Simulation summary

Compound & Symmetry & Method & Remark & E_f [eV/atom] \\
\hline
MgNbRh2 & Fm-3m & hybrid DFT (HSE06) & - & -0.66 \\
Hg4ZnMgS6 & Cm & hybrid DFT (HSE06) & - & -0.55 \\
BiSnInCu3 & R3 & DFT (r2SCAN) & - & 0.23 \\
AlCuAgHf & F-43m & DFT (r2SCAN) & - & -0.19 \\
Pt2BaSb2 & I4/mmm & DFT (r2SCAN) & - & -0.81 \\
Y3TiN & Pm-3m & DFT (r2SCAN) & doubtful & -0.66 \\
Au2Ni5Sb & I4/mmm & OFR2 & doubtful: it includes the strain energy of another functional's geometry & -0.02 \\
TiTaSi & P-62m & PET-OMat-S (machine-learned potential) & - & -0.63 \\
Fe2HfSr3O9 & P4/mmm & DFT (PBEsol) & - & -2.53 \\
V2TaN3 & R32 & DFT (r2SCAN) & - & -1.33 \\
ordered ZnSe0.2Te0.8 & I-4 & DFT-LDA & - & -0.45 \\
GaAl7P2As6 & Pmm2 & DFT (r2SCAN) & - & -0.63 \\
Rh2AgGe & Pm-3m & DFT (PBEsol) & - & -0.21 \\
Sc2ZrO & P63/mmc & hybrid DFT (HSE06) & doubtful: it includes the strain energy of another functional's geometry & -1.53 \\
TiCo4Ge3 & I4/mmm & DFT (r2SCAN) & doubtful & -0.20 \\
Co2Nb3TiSi4 & C2 & N12 & - & -0.94 \\